Calculated properties

Crystal & Space group & Theory & Result \\
\hline
Hg$_{2}$MgSSe$_{2}$ & #156 & DFT (PBEsol) & lowest zone-center optical phonon frequency (negative if imaginary) 17.88 cm-1 \\
Li$_{2}$CdSiSe$_{4}$ & #82 & DFT-LDA & heat of formation -0.8 eV per atom \\